Computed values

[optB88-vdW//rev-vdW-DF2] AlCl3 adsorbed on Al/Rh-terminated RhAl(110) precovered with 3.0 CH2CHCH2 per nm², 1.01 nm² cell (remark: the same calculation in rev-vdW-DF2 missed its lab check on clean surfaces): adsorption energy (negative values indicate binding) = -2.35 eV
[optB88-vdW//rev-vdW-DF2] HCOOH on C₂H₅-precovered Ru(10-15) (5.9 C₂H₅/nm²), surface cell area 1.35 nm² (remark: the same calculation in rev-vdW-DF2 missed its lab check on clean surfaces; the layer rearranges into a higher form than its reference, and a lower one may exist; the layer has a lower arrangement that the search missed; the search may have missed a lower arrangement of the layer): adsorption energy (negative values indicate binding) = -0.48 eV
[rev-vdW-DF2] Al(N(CH3)2)3 adsorbed on Al-terminated RuAl(100) precovered with 1.9 (EtCp) per nm², surface cell area 1.61 nm² (remark: this method missed its lab check on clean surfaces; the layer rearranges into a higher form than its reference, and a lower one may exist; the layer has a lower arrangement that the search missed; the search may have missed a lower arrangement of the layer): adsorption energy (negative values indicate binding) = -2.21 eV, change in adsorption energy relative to the clean surface (positive = weaker binding) = 0.75 eV
[HSE06-D3//r²SCAN+rVV10] SiHMe3 adsorbed on GaN(0001), with NH2 on three in four of the top Ga atoms and NH3 on the rest, not dissociated, surface concentration 0.95E14 cm-2 (remark: not checked against measurements; the slab has an unscreened polarization field): E_ads (negative for stable adsorption) = -0.41 eV